hafnium dioxide (space group Pca2$_{1}$), Hf-site Ta (TaHf), charge -2, spin 1/2, about C1 symmetry, nucleus: O with 1 Ta at 2.06 Å and 2 Hf at 2.12 to 2.13 Å, 2.06 Å from the atom with the most spin; PBEsol on HSE06 geometries (remark: this charge is never the stable one; the electron may be partly the host's own); ¹⁷O hyperfine coupling (A$_{xx}$ + A$_{yy}$ + A$_{zz}$)/3: 1.19 MHz; uniaxial hyperfine constant b of the oxygen-17 nucleus (A∥ = a + 2b): -3.87 MHz; ¹⁷O quadrupole coupling constant: 2.09 MHz; spin-up minus spin-down electron count in the atom's Voronoi cell: 0.042 electrons
α-Al2O3 (space group R-3c), F on O's site next to Ge on Al's site, charge -1, spin 1/2, about C1 symmetry, nucleus: O with 4 Al at 1.87 to 1.98 Å, 2.89 Å from the atom with the most spin; r2SCAN on HSE06 geometries (remark: this charge is never the stable one; in a test radical the isotropic part was over 25% off the all-electron value); ¹⁷O hyperfine coupling (A$_{xx}$ + A$_{yy}$ + A$_{zz}$)/3: -68.4 MHz; uniaxial hyperfine constant b of the oxygen-17 nucleus (A∥ = a + 2b): -5.93 MHz